{"formula": "orthorhombic Ca7Pd2Au2", "sg": "Imm2, No. 44", "xc": "DFT (r2SCAN)", "lattice constant a [Å]": 4.159, "lattice constant b [Å]": 15.43, "lattice constant c [Å]": 9.515, "density [g/cm³]": 4.828, "mean distance to the nearest neighbour [Å]": 3.009, "shortest distance between two atoms [Å]": 2.934}
{"formula": "layered perovskite Sr2Nb2O7", "sg": "Cmc21, No. 36", "xc": "DFT (PBEsol)", "hole mass (harmonic mean over directions) [m_e]": 1.851}
{"formula": "Ti4Fe3Pd", "sg": "P4/mmm", "case": "neutral Fe vacancy (site 1 of 3), 32-atom cell, from the pure elements", "xc": "r2SCAN+rVV10", "remark": "doubtful: it includes the strain energy of another functional's geometry", "formation energy [eV]": 1.72}
{"formula": "Hf3Ti2Se9Te", "sg": "P3m1", "case": "neutral Te-on-Ti antisite (next to 6 Se), 45-atom cell, from the pure elements", "xc": "PET-OMAD-S (machine-learned potential)", "remark": "doubtful: it includes the strain energy of another functional's geometry", "formation energy [eV]": 3.27}
{"formula": "MgCdHg6Se8", "sg": "Amm2", "case": "neutral Cd-on-Hg antisite (site 3 of 3), 32-atom cell", "xc": "DFT (r2SCAN)", "mean outward shift of the defect site's first shell of neighbours [Å]": -0.018, "largest shift of a host atom [Å]": 0.020}
{"formula": "tetragonal Si2C", "sg": "I-4m2, No. 119", "case": "neutral Si vacancy (next to 4 C), 54-atom host supercell, Si-rich regime", "xc": "hybrid DFT (HSE06)", "remark": "doubtful: it includes the strain energy of another functional's geometry", "formation energy [eV]": 4.07}
{"formula": "monoclinic YScTe3(010) surface", "sg": "P21/m, No. 11", "case": "t_film = 6.3 Å", "xc": "DFT (PBEsol)", "ionization energy [eV]": 5.06}
{"formula": "rhombohedral CaGeTe2", "sg": "R-3m, No. 166", "case": "Sb at the Te position, substituted fraction x = 1/14", "xc": "r2SCAN+rVV10+SOC", "calculated widest gap near the Fermi level [eV]": 1.453, "calculated gap between filled and empty levels [eV]": 0.000}
{"formula": "CrTeBr", "sg": "P-1", "xc": "optB88-vdW", "magnetic moment [μB per atom]": 1.00}
{"formula": "Ruddlesden-Popper SrGd2Al2O7", "case": "neutral O vacancy (site 2 of 3), vs. pure elements, 48 atoms/cell", "xc": "SevenNet-0+D3(BJ) (machine-learned potential)", "formation energy [eV]": 6.74}
{"formula": "orthorhombic KGeH3", "sg": "Pmn21, No. 31", "case": "neutral H vacancy (site 2 of 2), supercell of 40 atoms", "xc": "DFT (r2SCAN)", "calculated gap between filled and empty levels [eV]": 1.337}
{"formula": "rhombohedral Sc4IrNiCu2", "sg": "R-3m, No. 166", "case": "neutral Ir vacancy, supercell of 32 atoms", "xc": "hybrid DFT (HSE06)", "density of states within about 0.4 eV of the Fermi level [states/eV per atom]": 0.521}
{"formula": "tetragonal Rh4NiZnIn2", "sg": "P4/mmm, No. 123", "case": "Ag at the Zn position, substituted fraction x = 1/4", "xc": "BEEF-vdW", "density of states within about 0.4 eV of the Fermi level [states/eV per atom]": 0.716, "spin polarisation near the Fermi level [%]": -36.72, "net spin moment of the cell [μB]": 8.074, "largest spin moment on one atom [μB]": 0.917}
{"formula": "Mg4Al7Ge", "sg": "C2", "case": "middle pair", "xc": "HISS", "remark": "doubtful: it includes the strain energy of another functional's geometry", "interaction energy of the pair (negative for attraction) [eV]": 0.060}
{"formula": "AgSnBi", "sg": "F-43m", "case": "Hg substituting for Ag, 1 in 8", "xc": "TM", "remark": "doubtful: it includes the strain energy of another functional's geometry", "substitution energy [eV]": 0.24}
{"formula": "triclinic W2Ru3Pt", "sg": "P1, No. 1", "xc": "r2SCAN+rVV10", "density of states within about 0.4 eV of the Fermi level [states/eV per atom]": 0.891}